DFT results

Measurements on Mn2O3 (Ia-3) find a density of 4.81 g/cm³ (cubic).
Task: estimate the r²SCAN+U result for bixbyite manganese(III) oxide [Ia-3, #206].
Answer: density 4.95 g/cm^3, E_compound − E_competing phases 8 meV atom⁻¹ and DOS at the Fermi level 0.35 per eV per atom

Q: What does r²SCAN+rVV10 give for Li2Mg3Te4 [I-42m, #121] (spin polarisation off)?
A: The density is 3.65 g/cm^3 and the atomisation energy per atom is 3.06 eV per atom.

Task: estimate the r²SCAN+rVV10 result for CuHgPS4 [Pna2_1, #33].
Answer: density 4.82 g/cm^3, E_compound − E_competing phases 35 meV atom⁻¹ and atomisation energy per atom 3.24 eV per atom

In experiments on CrSi2 (C40, P6222), the density is 4910 kg/m³, or 4.91 g/cm³.
Q: What does r²SCAN give for chromium disilicide [I4/mmm, #139]?
A: The density is 5.16 g/cm^3, the atomisation energy per atom is 4.54 eV per atom and the DOS at the Fermi level is 0.05 per eV per atom.